Task: estimate the PET-MAD-S 1.6 (machine-learned potential) result for orthorhombic Zn3PAs [Cmme, No. 67].
Answer: formation energy -0.1 eV per atom

Q: What does PBEsol give for ScAlO3 [R3c] (+3.6% uniaxial strain along [11-20])?
A: The calculated smallest direct gap is 4.615 eV.

Q: What does r2SCAN give for monoclinic ordered InAs0.75Sb0.25 [Cm, No. 8]?
A: The density is 5.551 g/cm³, the mean distance to the nearest neighbour is 2.670 Å, the lattice constant a is 14.44 Å, the lattice constant b is 8.778 Å, the lattice constant c is 10.48 Å and the β of the conventional cell is 133.5 °.

Q: What does PBEsol give for trigonal ordered Mg0.5Cd0.5S [P3m1, No. 156] (-1% axial strain in the [11-20] direction)?
A: The volume is 24 Å³ per atom.

Q: What does LDA give for monoclinic titanic chloride (TiCl4) [P2/c, No. 13] (-2.4% (001) biaxial strain, out-of-plane dimension fixed)?
A: The calculated smallest direct gap is 2.298 eV.

Q: What does r2SCAN give for hexagonal ScHf5 [P-62m, No. 189] (at 1 gigapascals)?
A: The density of states within about 0.2 eV of the Fermi level is 0.610 states/eV per atom.

Task: estimate the PET-OMat-S (machine-learned potential) result for CsYAg8 [C2/m] (remark: without LO-TO splitting).
Answer: highest zone-center phonon 154 cm⁻¹

Task: estimate the PBE0@PBE result for cubic RbO4Cl [F-43m, No. 216].
Answer: calculated band gap 7.8 eV